Calculated properties

hydroxylated monoclinic HfO2(001), with 7.6 bridging OH per nm², F atom (bonded to B, and to Hf of the surface) of intact adsorbed BF3, coverage 0.95 per nm² by HSE06 ΔSCF on r2SCAN+rVV10 geometries (remark: its lab check passed, but had no case like this) → binding energy E_b of the fluorine 1s level with respect to the vacuum level of the surface without adsorbates (calibrated to one measured line) 691.29 eV